DFT results

ordered Ga0.6Al0.4P0.2As0.8 (R3m, #160) was studied in PET-OMat-S+D3(BJ) (machine-learned potential), where its V/N equals 22.3 Å³/atom. Within r2SCAN, ordered Hf0.5Zr0.5TiN (Pm, #6) is found to have an a-axis length of 5.136 Å, a unit-cell parameter b of 3.153 Å, a lattice parameter c of 5.196 Å, a volumetric mass density of 7.765 g/cm³, an average nearest-neighbor distance ⟨dNN⟩ of 2.139 Å and a ∠(a, c) of the conventional cell of 90.59 deg. Ag2MgS4Si (P-42m, #111) was studied in PBEsol (remark: doubtful), where its CBM effective mass equals 0.23 mₑ. Within r2SCAN, BePbSn2Te4 (P2/m) is found to have a V/N of 30.0 Å³/atom. Within r2SCAN, ordered Ta0.5Nb0.5C (Pmmn, #59) is found to have a V/N of 11.2 Å³/atom. Within PBEsol, CsSbCl6 (R-3) is found to have a G_Hill of 3.62 GPa, a Young's modulus E in the Hill approximation of 9.39 GPa, an elastic stiffness constant C11 of 11.42 GPa, an elastic stiffness constant C12 of 4.27 GPa and an elastic stiffness constant C13 of 4.16 GPa. Within PET-MAD-S 1.6 (machine-learned potential), B2NP (I-42d, #122) (at 6 GPa) is found to have a mean phonon thermal conductivity κph at a temperature of 300 K of 210.5 W/mK, a κL perpendicular to c at room temperature of 221.4 W/mK, a c-axis lattice thermal conductivity at room temperature of 188.8 W/mK and an isotopically pure lattice thermal conductivity κ_pure at room temperature, averaged over x, y and z of 226.0 W/mK. Within PET-MAD-S 1.6 (machine-learned potential), Al2In2NSb3 (P3m1, #156) is found to have a bulk modulus B of 55 GPa.